| formula | system | functional | remark | result |
|---|---|---|---|---|
| amorphous InZnO_x (In/Zn = 1/2) | interstitial H (charge 0; as H on metal; nearest metals Zn at 1.7 Å, In at 2.0 Å, Zn at 2.3 Å, In at 2.8 Å and In at 2.9 Å) | HSE06 | not checked against measurements; a learned potential made the glass; the structure isn't a minimum in HSE06 | energy of this form relative to the mean of the charge states either side, positive when it is never stable, counting only the hydride at -1 2.09 eV |
| non-crystalline InGaZnO₄ formed by cooling at 270 kelvin per picosecond | O vacancy holding one H (charge 0; as H on metal; the missing O was bonded to 1 In, 1 Ga and 1 Zn; nearest metals Ga at 1.3 Å, Zn at 2.2 Å, In at 2.3 Å, In at 3.1 Å and Ga at 3.5 Å) | HSE06 | not checked against measurements; a learned potential made the glass; it may ionize in a larger cell | relative energy E_rel (zero at the mean of the two neighboring charge states, positive for a never-stable form) 1.02 eV |
| amorphous GaZnO_x (Ga/Zn = 1/2) | O vacancy (charge +1; the missing O was bonded to 4 Zn; nearest metals Zn at 1.8 Å, Zn at 2.2 Å, Zn at 2.2 Å, Zn at 2.5 Å and Zn at 3.3 Å) | HSE06 | not checked against measurements; a learned potential made the glass; it may ionize in a larger cell | relative energy E_rel (zero at the mean of the two neighboring charge states, positive for a never-stable form) 1.02 eV |
| amorphous InZnO_x (In/Zn = 1/3) | interstitial H (charge 0; as H on metal; nearest metals Zn at 1.7 Å, Zn at 2.1 Å, Zn at 2.5 Å, Zn at 2.8 Å and Zn at 3.1 Å) | HSE06 | not checked against measurements; a learned potential made the glass; the structure isn't a minimum in HSE06 | energy of this form relative to the mean of the charge states either side, positive when it is never stable, counting only the hydride at -1 2.17 eV |
| amorphous In-Ga-Zn oxide (In:Ga:Zn = 2:3:1) | O vacancy holding one H (charge 0; as H on metal; the missing O was bonded to 1 In, 1 Ga and 1 Zn; nearest metals Ga at 1.9 Å, Zn at 2.0 Å, In at 2.1 Å, In at 3.2 Å and In at 3.2 Å) | HSE06 | not checked against measurements; a learned potential made the glass; it may ionize in a larger cell | relative energy E_rel (zero at the mean of the two neighboring charge states, positive for a never-stable form) 0.33 eV |
| amorphous InGaO_x (In/Ga = 1/2) | interstitial H (charge 0; as H on metal; nearest metals Ga at 2.1 Å, Ga at 2.5 Å, In at 2.5 Å, Ga at 2.6 Å and Ga at 3.1 Å) | HSE06 | not checked against measurements; a learned potential made the glass | energy of this form relative to the mean of the charge states either side, positive when it is never stable, counting only the hydride at -1 2.06 eV |
| amorphous In-Ga-Zn-O (In:Ga:Zn = 4:2:3) | O vacancy (charge +1; the missing O was bonded to 1 In, 1 Ga and 1 Zn; nearest metals Ga at 1.9 Å, Zn at 2.3 Å, In at 2.6 Å, Zn at 3.0 Å and In at 3.5 Å) | HSE06 | not checked against measurements; a learned potential made the glass; it may ionize in a larger cell | relative energy E_rel (zero at the mean of the two neighboring charge states, positive for a never-stable form) 0.49 eV |